First-principles data

When butylphosphonic acid adsorbed on OH-terminated amorphous SiO2 (4.1 OH nm⁻²) (surface cell area 1.45 nm²) is calculated with HSE06-D3(BJ)//r²SCAN+rVV10 (remark: not checked against measurements; one patch of a glass that a learned potential made; the slab has a lower form), the molecular adsorption energy, E(surface + molecule) − E(surface) − E(molecule) is -1.70 eV.
When the B20 CoSi(001) / 7 atomic planes of Ti-terminated rock-salt TiN(111) / B20 CoSi(001) junction (bottom layer first, near-coincidence cell with 5, 12 and 5 surface unit cells, strain no more than 2.4%, twist angles between neighbouring crystals' close-packed directions θ1 = 7°, θ2 = 7°) is calculated with r²SCAN + Landauer transport (remark: this method missed its lab check on sharp joins of pure metals; an idealized interface; may not be converged; sensitive to the cell, as the crystal has few channels), the specific resistance is 58.9 fΩ m², the electron reflection coefficient R (mean) is 79.1 % and the area-normalised Landauer conductance, G/A is 0.01341 ×10¹⁵ S/m².
When a Si dangling bond (backed by two C and one N) with added H near the interface of nitrided SiO2 on 4H-SiC(11-20) (4H-SiC side, 0.7 Å from interface no. 2) is calculated with HISS (remark: one site in one model; shallow levels aren't counted; a lower structure may be missing), the stable net charge throughout the forbidden gap of the 4H polytype of SiC is 0.00 e.
We ran RPBE//rev-vdW-DF2 on the (011) surface plane of dinickel silicide (Ni2Si) (Pnma, #62) (outer planes as cut: Ni2/Si2/Si2/Ni2 at depths of 0.0/0.2/1.1/1.2 Å, axes: 5.0 × 3.7 × 7.0 Å) (remark: not checked against measurements) and found that its electron work function is 4.8 eV. Experimentally, Ni2Si (Pnma) has a work function of 4.94 eV.
We ran r²SCAN+rVV10 on Ruddlesden-Popper-type Sr3Hf2O7 (coherently strained (001) film, biaxial ε∥ = -2%, C2/c symmetry) (remark: not checked against measurements) and found that its average bond length at the Sr sites is 2.652 Å, its min. Sr bond length is 2.459 Å, its effective coordination number of Sr is 7.3, its maximum strontium offset with respect to its site in the ideal structure is 0.13 Å, its average bond length at the Hf sites is 2.063 Å and its min. Hf bond length is 2.044 Å.
We ran r²SCAN on a Zn atom (bonded to 4 O at 1.92 to 2.05 Å) in amorphous multicomponent oxide with In, Ga and Zn cations in a mole ratio of 2:1:3 (no defects, quench #1) (remark: such values missed their lab check; a learned potential made the glass) and found that its QCC C_Q for Zn-67 is 21.4 MHz and its electric field gradient asymmetry parameter is 0.87.
When a surface Co atom (bonded to 7 Si, and to Al of the adsorbate; 0.6 Å below the adsorbate-free surface's top heavy atom) beside intact adsorbed AlMe2Cl on Si-terminated bare CoSi2(111) surface (outermost trilayer Si-Co-Si) (θ = 0.91 nm⁻²) is calculated with r²SCAN ΔSCF on r²SCAN+rVV10 geometries (remark: its lab check passed, but had no case like this; its calibration, in a metal, may not carry over; at best metastable, as a reacted form is lower), the BE(Co 2p3/2) relative to the Fermi edge with single-line experimental calibration is 778.55 eV.
We ran HSE06-D3(BJ)//r²SCAN+rVV10 on the reaction [C4H9S]* + MoCl5 → Cl* + [C4H9S]MoCl4 at a full inhibitor layer of butanethiol (bound by BuSH + OH* → C4H9S* + H2O; 3.0 per nm²), less one molecule per cell, on hydroxylated m-ZrO2(-111) surface (4.5 bridging OH/nm²) (surface cell area 1.33 nm²) (remark: not checked against measurements) and found that its reaction energy to the fully separated products, referenced to the separated reactants is -0.24 eV.